Simulation summary

Calculations on yttrium replacing lanthanum (Y_La) (11-fold site) in La-Ni-Cu compound La5Ni5Cu2 [C2/m, monoclinic] (1 in every 15 substituted) with LDA yield an average DOS within approximately ±0.4 eV of the Fermi level of 0.700 states/eV per atom.

With PET-OMat-S (machine-learned potential), we obtain for the Mn-Ag-Al compound MnAgAl2 [P4/mmm, tetragonal] a formation energy per atom of -0.2 eV per atom.

Calculations on a neutral vacant lanthanum site (Va_La) in La-Y-Ga-Al compound LaYGa2Al2 [P-3m1, trigonal] (simulation box of 24 atoms) with PBEsol yield an average DOS within approximately ±0.4 eV of the Fermi level of 0.600 states/eV per atom.

Calculations on a (1 1 0)-oriented surface of rubidium potassium fluoride (RbK4F5) [C2/m, monoclinic] (10.8 Å thick) with r2SCAN yield a computed smallest direct gap of 5.065 eV.

With PET-MAD-S 1.6 (machine-learned potential), we obtain for arsenic replacing phosphorus (As_P) in hafnium iron phosphide (Hf4FeP) [P4/mcc, tetragonal] (1 in every 4 substituted) an energy of substitution of 0.6 eV.

With r2SCAN, we obtain for Cs2AcYS4 [P2/m] a lattice parameter along the a axis of 7.434 Å, a b lattice parameter of 4.283 Å and a cell length c of 8.464 Å.

With HSE06, we obtain for a neutral vacant calcium site (Va_Ca) (11-fold site) in calcium indium nitride (Ca9In4N) [P-1, triclinic] (simulation box of 28 atoms) an average DOS within approximately ±0.4 eV of the Fermi level of 0.472 states/eV per atom.

With SevenNet-l3i5 (machine-learned potential), we obtain for a (1 0 0)-oriented surface of potassium magnesium hydride (K2MgH4) [I4/mmm, tetragonal] (10.0 Å thick) a surface energy per unit area of 0.3 J/m2.

Calculations on a (10-10) film of AuGa (about 10 Å thick, with In for the outermost Ga) with LDA yield a work function φ of 4.4 eV.

With HSE06, we obtain for a (1 0 0)-oriented surface of francium gallium phosphide (FrGaP) [Immm, orthorhombic] (7.7 Å thick) (remark: doubtful: it includes the strain energy of another functional's geometry) a surface energy per unit area of 0.6 J/m2.

Calculations on SiS [C2/m, monoclinic] with HISS yield a computed E_g of 1.2 eV.

Calculations on a (0 0 1)-oriented surface of Au-Ag compound Au2Ag3 [C2/m, monoclinic] (4.5 Å thick) with EAM (force field) yield a surface energy per unit area of 1.1 J/m2.

Calculations on YScN2 [R-3m] with LDA (remark: doubtful: it includes the strain energy of another functional's geometry) yield a formation energy per atom of -2.2 eV per atom.

With rSCAN, we obtain for Ta2Mo2WCrN6 [Cm] an average DOS within approximately ±0.4 eV of the Fermi level of 0.393 states/eV per atom.

With rVV10, we obtain for the (10-10) surface of Mg5Cu [P-62m] (9.2 Å film) an average DOS within approximately ±0.2 eV of the Fermi level of 0.475 states/eV per atom.

With PBEsol+SOC, we obtain for a (1 1 1)-oriented surface of rubidium ruthenium iodide (Rb2RuI6) [Fm-3m, cubic] (6.4 Å thick) a computed E_g of 0.0 eV.

With WC, we obtain for LaAuGa6 [P4/mmm] a computed E_g of 0.0 eV.

With HSE06+D3(BJ), we obtain for Ca2HFBr2 [P-4m2, tetragonal] an atomic volume of 19 Å^3/atom.

Calculations on the (110) surface of VW8 [I4/mmm] (6.6 Å film) with r2SCAN+rVV10 yield a surface energy per unit area of 3.9 J/m2.

With r2SCAN+D3(BJ)-ATM, we obtain for the (100) surface of Sc4AsS3 [I4/mmm] (5.2 Å film) a work function φ of 3.2 eV.

With PBEsol, we obtain for sulfur replacing bromine (S_Br) in CaRbBrI2 [P2_1/m, monoclinic] (1 in every 6 substituted) (remark: doubtful: the result may have an error that comes from the set-up or the analysis) a largest on-site spin moment of 0.539 Bohr magnetons.

With LDA, we obtain for a (0001) film of Fe (~8 Å thick) an average DOS within approximately ±0.2 eV of the Fermi level of 1.614 states/eV per atom, a spin polarization ratio near the Fermi energy of -0.58 % and a largest on-site spin moment of 0.774 Bohr magnetons.

With SCAN0, we obtain for AlScGa4Y2N8 [Amm2, orthorhombic] an optical absorption threshold at 10 per micron of 4.823 eV, an optical reflectivity at a wavelength of 589 nm of 15.60 %, a real part of the complex refractive index at 589 nm of 2.306, an imaginary part of the refractive index at 589 nm of 0.000, a real part of the complex refractive index at 193 nm of 3.342 and an imaginary part of the refractive index at 193 nm of 1.038.

With r2SCAN, we obtain for ScNbSi [I4/mmm] a formation energy per atom of -0.7 eV per atom.

With LDA, we obtain for a (0 1 0)-oriented surface of ZnCd4S4Se [Imm2, orthorhombic] (8.1 Å thick) a computed smallest direct gap of 1.450 eV.

With r2SCAN, we obtain for P substituting for Ti in TiO2-II [Pbcn] (1 in 16) an energy of substitution of 5.5 eV.

Calculations on titanium replacing gallium (Ti_Ga) (site 1 of 3) in gallium aluminum arsenide (Ga7AlAs8) [Fmm2, orthorhombic] (1 in every 21 substituted) with r2SCAN yield a computed widest DOS gap near the Fermi level E_F of 0.525 eV and a computed energy of the lowest unoccupied state relative to the highest occupied state of 0.525 eV.

With r2SCAN, we obtain for the (10-10) surface of PtPd3Te8 [P-3m1] (3.5 Å film) a surface energy per unit area of 0.2 J/m2.

Calculations on the Sr-Pt-Zn compound Sr3Pt4Zn4 [I-43m, cubic] with r2SCAN yield a formation energy per atom of -0.7 eV per atom.

With r2SCAN+rVV10, we obtain for a neutral vacant germanium site (Va_Ge) (site 2 of 2) in zirconium germanide (Zr2Ge) [P31m, trigonal] (Ge-rich case, periodic cell with 27 atoms) a ΔE_f of 4.1 eV.

Calculations on a (110) film of AuCu2Zn (about 9 Å thick ({101} on the underlying tetragonal axes)) with PBEsol (remark: doubtful) yield an average DOS within approximately ±0.2 eV of the Fermi level of 0.314 states/eV per atom.

Calculations on the (100) surface of Sr2NiO3Cl [P4/nmm] (3.8 Å film) with r2SCAN yield a work function φ of 5.3 eV.